According to HSE06 on r²SCAN geometries, a Ga atom (bonded to 4 O; 3.94 Å from the defect) at an O vacancy holding one H (charge -1; as H on metal; the missing O was bonded to 2 In and 2 Zn; nearest metals In at 1.5 Å, In at 2.1 Å, Zn at 2.5 Å, Zn at 2.6 Å and Ga at 3.9 Å) in amorphous InGaZnO4 with a low mass density of 5.24 g cm⁻³ (remark: such values missed their lab check; a learned potential made the glass; metals trap two of the electrons, and in HSE06 such forms are almost never as stable as charge +1) has a ⁷¹Ga quadrupole coupling C_Q (eQV_zz/h) of 11.7 MHz.